First-principles data

## Ag$_{6}$MnFe$_{2}$O$_{6}$ (C2/c)
r²SCAN results
largest spin moment on one atom: 4.390 μB

## rutile NiF$_{2}$
r²SCAN results
largest spin moment on one atom: 1.716 μB
observed: ordered moment 2 μB (rutile, for Ni)